{"formula": "Sr3Ag2", "sg": "R-3", "xc": "HISS", "density of electronic states g(E) within roughly 0.4 eV on either side of the Fermi level [states/eV per atom]": 0.612}
{"formula": "D022 VNi3", "sg": "I4/mmm", "xc": "r2SCAN", "density of electronic states g(E) within roughly 0.4 eV on either side of the Fermi level [states/eV per atom]": 0.757}
{"formula": "TiRhPtZn", "sg": "No. 119", "case": "Mn(Rh) center, doped with 12.5% manganese", "xc": "r2SCAN+rVV10", "density of electronic states g(E) within roughly 0.4 eV on either side of the Fermi level [states/eV per atom]": 0.396, "spin polarisation in the vicinity of the Fermi level [%]": -7.42, "M_tot per cell [μ_B]": 2.74, "highest spin moment of any atom [μ_B]": 3.712}
{"formula": "ThCd2", "sg": "No. 191", "case": "In(Cd) center, doped with 4.17% indium", "xc": "r2SCAN", "density of electronic states g(E) within roughly 0.4 eV on either side of the Fermi level [states/eV per atom]": 0.699}